When the (11-20) surface of Zr3Nb2Ga4 intermetallic (space group P63/mcm) is calculated with r2SCAN meta-GGA, the workfunction is 3.66 eV.
We ran our DFT code (PBEsol) on Si: silicon with 2 O and 2 P added, and 2 Si removed, in charge state +1, structure d8a6bb and found that its energy relative to the starting structure is -2.22 eV.
We ran Quantum ESPRESSO (ultrasoft) on the +0.5%-strained Os/Co3/Ag1 heterostructure and found that its electron work function is 4.60 eV.
We ran RPBE on the (112) surface of LaPtAgSn2 (space group P4/nmm) and found that its RPBE-calculated carbon adsorption energy ΔE_C* is 3.45 eV, its RPBE-calculated adsorption energy E_ads for CH3 is 0.72 eV and its RPBE adsorption energy difference ΔE_C − ΔE_CH3 is 2.73 eV.
When RaBaPt2P2 (space group P21) is calculated with r2SCAN meta-GGA, the atomic volume is 24.2 Å3/atom.
When the (001) surface of AuZr6N4 (space group I4/mmm) is calculated with r2SCAN meta-GGA, the surface formation energy is 1.32 J/m2.
We ran r2SCAN meta-GGA on Lu2O2Te (space group P-3m1) and found that its magnetization M is 0.00 Bohr magnetons per atom.
We ran r2SCAN meta-GGA on Ba2DyBiO6 (barium dysprosium bismuth oxide) (space group Fm-3m) and found that its density ρ is 7.73 g/cm^3 and its decomposition energy (negative if stable) is 7 meV per atom.
We ran our DFT code (r²SCAN) on CdTe containing 10^17.75 Na atoms/cm³, grown at 1000 °C and anion richness 1 (0 = anion-poor, 1 = anion-rich) and found that its log10 of the hole concentration in cm⁻³ is 19.15, its log10 dopant solubility [cm^-3] is 20.30 and its dopant supersaturation is -0.677 eV.
When GaP grown in a hydrogen ambient (10^−3.5 bar, 850 °C, anion share 0.5) with Be at a doping level of 10^18.35 cm⁻³ and given a post-growth anneal at 350 °C is calculated with VASP (PBEsol with hybrid band edges), the log10 of the hole concentration in cm⁻³ is 18.25, the acceptor ionization energy is 0.0392 eV, the decimal logarithm of the compensation charge density in cm⁻³ is 15.78 and the dopant supersaturation is -0.380 eV.
When Na2Eu2Ir intermetallic (space group P-3m1) is calculated with r²SCAN+rVV10 (remark: the magnetic order is undecided), the magnetization M is 0.00 Bohr magnetons per atom.
When the (10-10) surface of Ni2Ga2Ge (nickel gallium germanide) (space group P-3m1) (spin polarization neglected) is calculated with r2SCAN meta-GGA, the workfunction is 4.46 eV.